formula	symmetry	case	theory	result	expt.
Ga<sub>2</sub>SiO<sub>3</sub>	Pnma	-	r²SCAN	density 3.70 g/cm³; energy above competing phases 111 meV/atom; cohesive energy 5.13 eV/atom; states at Fermi level 0.04 per eV per atom	-
Zn<sub>2</sub>N	Ia-3	-	r²SCAN	density 6.38 g/cm³; energy above competing phases 175 meV/atom; cohesive energy 2.43 eV/atom; states at Fermi level 0.15 per eV per atom	-
Ga<sub>2</sub>SiS<sub>5</sub>	P4<sub>2</sub>/m	-	r2SCAN+rVV10	density 3.15 g/cm³; energy above competing phases 18 meV/atom; cohesive energy 4.06 eV/atom	-
InAl<sub>3</sub>O<sub>6</sub>	Pna2<sub>1</sub>	-	r²SCAN	density 4.80 g/cm³; energy above competing phases 73 meV/atom; cohesive energy 5.89 eV/atom	-
Li2Nb3O3	Cm	-	r²SCAN	density 6.00 g/cm³; energy above competing phases 57 meV/atom; cohesive energy 5.80 eV/atom; states at Fermi level 0.26 per eV per atom	-
Li8CaMg7P8	F-43m	-	r2SCANh	density 1.92 g/cm³; energy above competing phases 29 meV/atom	-
Y<sub>4</sub>B<sub>3</sub>	P-31m	-	r²SCAN	density 4.51 g/cm³; energy above competing phases 40 meV/atom; cohesive energy 5.37 eV/atom; states at Fermi level 0.48 per eV per atom	-
Sn2MoO7	P21/c	-	r2SCAN+rVV10	density 6.14 g/cm³; energy above competing phases 26 meV/atom; cohesive energy 5.27 eV/atom	-
W2RuC	P-6m2	no spin	r²SCAN	density 15.78 g/cm³; cohesive energy 7.48 eV/atom; states at Fermi level 0.38 per eV per atom	-
dicalcium silicate	P-42m	-	r²SCAN	density 2.57 g/cm³; energy above competing phases 219 meV/atom; cohesive energy 5.99 eV/atom	Ca2SiO4 (larnite (β), P21/c): density = 3.28 g/cm³ (measured specific gravity)
La<sub>2</sub>Mg<sub>2</sub>Te<sub>5</sub>	P4<sub>2</sub>/nmc	-	r²SCAN	density 5.06 g/cm³; energy above competing phases 27 meV/atom; cohesive energy 4.01 eV/atom	-
Pt2VGa	I4/mmm	-	r²SCAN	density 14.50 g/cm³; energy above competing phases 30 meV/atom; cohesive energy 5.38 eV/atom; states at Fermi level 0.13 per eV per atom	-
copper(II) hexafluorotitanate	P-1	-	r2SCAN+U	density 3.69 g/cm³; energy above competing phases -28 meV/atom	-
CaAs<sub>2</sub>	C2/m	-	r²SCAN	density 4.17 g/cm³; cohesive energy 3.41 eV/atom; states at Fermi level 0.138 per eV per atom	-
Cu<sub>2</sub>VO<sub>3</sub>	Amm2	-	r2SCAN+U	density 5.79 g/cm³; energy above competing phases 147 meV/atom; states at Fermi level 0.14 per eV per atom	-
NbSbO5	P-1	no spin	r2SCAN+rVV10	density 5.96 g/cm³; cohesive energy 5.64 eV/atom	-
Sr<sub>5</sub>GeAs<sub>2</sub>	P-1	-	r²SCAN	density 4.08 g/cm³; energy above competing phases 8 meV/atom; cohesive energy 3.40 eV/atom	-
Zr<sub>2</sub>SbON<sub>3</sub>	P-3m1	-	r²SCAN	density 4.88 g/cm³; energy above competing phases 400 meV/atom; cohesive energy 5.77 eV/atom	-
Ca<sub>2</sub>CuNiN<sub>2</sub>	P4<sub>2</sub>/mnm	-	GGA-PBEsol	density 4.37 g/cm³; energy above competing phases 33 meV/atom; states at Fermi level 0.34 per eV per atom	-
potassium dithioferrate	C2/c	-	r²SCAN	density 2.64 g/cm³; energy above competing phases -57 meV/atom; cohesive energy 3.90 eV/atom	density = 2.563 g/cm³
TmFeRh<sub>2</sub>	Fm-3m	-	r²SCAN	density 11.22 g/cm³; energy above competing phases 116 meV/atom; states at Fermi level 0.66 per eV per atom	-
Ti<sub>2</sub>Fe<sub>3</sub>Co<sub>4</sub>Si<sub>3</sub>	P-3m1	-	r²SCAN	density 7.14 g/cm³; energy above competing phases 35 meV/atom; cohesive energy 5.20 eV/atom; states at Fermi level 0.27 per eV per atom	-
AlSiNSeF<sub>2</sub>	Pm	-	r2SCAN+rVV10	density 3.40 g/cm³; energy above competing phases 112 meV/atom; cohesive energy 5.19 eV/atom	-
Tm<sub>3</sub>B<sub>49</sub>C<sub>7</sub>	P1	-	r²SCAN	density 4.17 g/cm³; energy above competing phases 2 meV/atom	-
Sc2TiMnRh2	P-3m1	-	GGA-PBEsol	density 7.34 g/cm³; energy above competing phases 179 meV/atom; states at Fermi level 0.70 per eV per atom	-
ZrTiGe<sub>2</sub>N<sub>5</sub>	R3m	-	r²SCAN	density 5.63 g/cm³; energy above competing phases 90 meV/atom; cohesive energy 5.58 eV/atom; states at Fermi level 0.14 per eV per atom	-
SnSb3Te	R-3m	-	r2SCAN+rVV10	density 6.42 g/cm³; energy above competing phases 18 meV/atom; cohesive energy 2.97 eV/atom; states at Fermi level 0.09 per eV per atom	-
Y<sub>2</sub>BiNiO<sub>6</sub>	P1	-	r2SCAN+U+rVV10	density 6.65 g/cm³; energy above competing phases 59 meV/atom	-
LaMg<sub>2</sub>GaO<sub>5</sub>	P-1	-	r²SCAN	density 5.49 g/cm³; energy above competing phases 49 meV/atom; cohesive energy 5.63 eV/atom	-
Ga<sub>25</sub>Al<sub>12</sub>B<sub>36</sub>	P-1	ISPIN = 1	r²SCAN	density 4.43 g/cm³; cohesive energy 4.56 eV/atom; states at Fermi level 0.184 per eV per atom	-
Y<sub>5</sub>N<sub>4</sub>	C2/m	-	r²SCAN	density 5.56 g/cm³; energy above competing phases 16 meV/atom; cohesive energy 6.14 eV/atom; states at Fermi level 0.22 per eV per atom	-
Ta<sub>2</sub>RuAu	P4/mmm	-	r²SCAN	density 16.39 g/cm³; energy above competing phases 76 meV/atom; cohesive energy 6.62 eV/atom; states at Fermi level 0.65 per eV per atom	-